Calculations on GeSi4C5 (I-4m2) with GFN1-xTB (tight binding) yield a conduction-band effective mass of 0.42 m₀.

With HSE06@PBE, we obtain for orthorhombic CsRbSr₂Cl₆ (cesium rubidium strontium chloride) (Amm2, No. 38) (biaxial ε_∥ = +1%, (001) plane) a calculated lowest direct bandgap of 6.585 eV.

With PW91, we obtain for monoclinic H₂TaNbO₆ (C2/c, No. 15) (remark: doubtful: it includes the strain energy of another functional's geometry) a formation energy per atom of -2.28 eV/atom.

Calculations on tetragonal Ca₂ZnAs₂ (calcium zinc arsenide) (I4/mmm, No. 139) with PBEsol yield a mass density of 3.591 g/cm^3, an average nearest-neighbour interatomic distance of 2.534 Å, an a-axis length of 4.221 Å, a unit-cell parameter c of 15.33 Å and an average distance from the As site to the atoms in its nearest-neighbour shell of 2.278 Å.

With PBE, we obtain for monoclinic Co-Ni-Al compound CoNiAl₂ (P2/m, No. 10) a near-Fermi-level density of states (DOS, window half-width ≈ 0.2 eV) of 0.695 states/eV per atom, a mean magnitude of the group velocity on the Fermi surface of 3.392 10⁵ m/s, a spin polarization near E_F of -37.79 % and a maximum local spin moment of 0.737 Bohr magnetons.

With PET-OMat-S (machine-learned potential), we obtain for In3P2As (C222) a formation energy per atom of -0.23 eV/atom.

Calculations on Mg2CdZn3Se6 (P3m1) (-0.5% biaxial strain in the (11-20) plane) with WC yield a volume per atom of 25.0 Å³ per atom.

Calculations on tetragonal Mn-Fe-Ni compound MnFe₂Ni₉ (P4/mmm, No. 123) (biaxial ε_∥ = +1%, (001) plane) with r2SCAN yield a magnetization M of 1.34 μ_B/atom.